Simulation summary

crystal & system & method & remark & result \\
\hline
scission of the Si-N bond of Si(NH2)F2-NH2 (a Si3N4 model cluster) by HF2⁻ in aqueous solution & associative attack at 1 molar etchant, with 3 more water molecules included explicitly & r2SCAN-D4/SMD//B3LYP-D4 & this method missed its lab check; the change with temperature is unreliable; ωB97M-V's Si-N barriers are far below those from measured etch rates & log10(k_Eyring/s⁻¹) per bond at 80 °C with 1 mol/L etchant 6.2 \\
Ge–Si oxidation reaction between HO2⁻ and the GeH3–SiH3 molecular cluster model of SiGe in aqueous solution & 1 M etchant, +3 explicit H2O, multi-step oxidation & ωB97M-V/C-PCM//B3LYP-D4 & this method missed its lab check; the change with temperature is unreliable; ωB97M-V's barriers for Ge and SiGe are far above those from measured etch rates & log10(k_Eyring/s⁻¹) per bond at 80 °C with 1 mol/L etchant 6.5 \\
Ge–Si bond cleavage in Ge(OH)2F-SiH3 (a cluster model of SiGe) by F⁻ in aqueous solution & associative attack at 1 molar etchant, with 3 more water molecules included explicitly & LC-ωPBE-D3(BJ)/SMD//B3LYP-D4 & this method missed its lab check; the change with temperature is unreliable; B3LYP-D4 and ωB97M-V disagree, so the saddle may be misplaced; ωB97M-V's barriers for Ge and SiGe are far above those from measured etch rates & log10(k_Eyring/s⁻¹) per bond at 80 °C with 1 mol/L etchant -14.5 \\
the aqueous cleavage of the Si-O bond of Si(OH)3-OSiH3 (a cluster model of SiO2) by acid hydrolysis with H3O⁺ & no further explicit waters, etchant at 1 mol/L, associative path & r2SCAN-D4/SMD//B3LYP-D4 & this method missed its lab check; the change with temperature is unreliable; with so few waters the separated reactants lie too high, so the etchant seems too reactive & log10(k_Eyring/s⁻¹) per bond at 80 °C with 1 mol/L etchant 0.1; log10(k_Eyring/s⁻¹) per bond at 160 °C with 1 mol/L etchant 1.5 \\
reaction of OH⁻ with GeH(GeH3)2-H (a germanium cluster model) in water that breaks the Ge–H bond & adduct-free direct pathway, 1 M etchant, 3 added explicit waters & r2SCAN-D4/SMD//B3LYP-D4 & this method missed its lab check; the change with temperature is unreliable; rough, as its top isn't a saddle; ωB97M-V's barriers for Ge and SiGe are far above those from measured etch rates & log10(k_Eyring/s⁻¹) per bond at 80 °C with 1 mol/L etchant -6.8 \\
the aqueous cleavage of the Si-O bond of Si(CH3)3-OSiH3 (a cluster model of a low-k organosilicate) by two HF & 3 further explicit waters, etchant at 1 mol/L, its parts already together, direct path with no adduct & r2SCAN-D4/SMD//B3LYP-D4 & this method missed its lab check; the change with temperature is unreliable & log10(k_Eyring/s⁻¹) per bond at 80 °C with 1 mol/L pre-associated etchant -1.2 \\
the aqueous cleavage of the Si-Si bond of SiHF2-SiH3 (a cluster model of silicon) by F⁻ & 3 further explicit waters, etchant at 1 mol/L, associative path & ωB97M-V/C-PCM//B3LYP-D4 & this method missed its lab check; the change with temperature is unreliable & log10(k_Eyring/s⁻¹) per bond at 80 °C with 1 mol/L etchant 3.4 \\
solution-phase oxidation by HO2⁻ of the Si–Si linkage in Si(SiH3)2(OH)–SiH3 (a cluster mimicking silicon, with water as solvent) & 1 M etchant, +2 explicit H2O, multi-step oxidation & PBE0-D3(BJ)/SMD//B3LYP-D4 & this method missed its lab check; the change with temperature is unreliable & log10(k_Eyring/s⁻¹) per bond at 80 °C with 1 mol/L etchant 7.8 \\